Calculated properties

Ba2LaTaO6 in R-3
functional: HSE06 hybrid DFT
calculated smallest direct band-gap energy E_g,dir: 5.30 eV
volumetric mass density: 7.12 g/cm³
energy relative to competing phases: -13 meV/atom

Ra2SrI6 in P-62m, hexagonal
functional: r2SCAN, of the electrons alone
birefringence δ: 0.043
refractive index: 2.023

Li2AuI3 in C222, orthorhombic
functional: r2SCAN+rVV10
volumetric mass density: 5.01 g/cm³
cohesive energy E_c: 2.80 eV per atom

ScAgAu3 in Cm, monoclinic
functional: r2SCAN meta-GGA
enthalpy of formation: -0.5 eV per atom